Computed values

triclinic KTaS₄ [P1] was studied in HSE06, where its magnetic moment equals 0.0 μB/atom. Within HSE06, rhombohedral KBiScOsO₆ [R3] is found to have a magnetic moment of 0.0 μB/atom.